Computed values

adsorbed H atom on Ru(101̄5) in the presence of preadsorbed ethylcyclopentadienyl (1.8 nm⁻²), surface cell area 1.69 nm² by r²SCAN+rVV10//rev-vdW-DF2 (remark: the same calculation in rev-vdW-DF2 missed its lab check on clean surfaces; the clean surface's cell may differ in width) => change in adsorbate binding energy from the clean surface (positive = weakened, negative = strengthened) -0.07 eV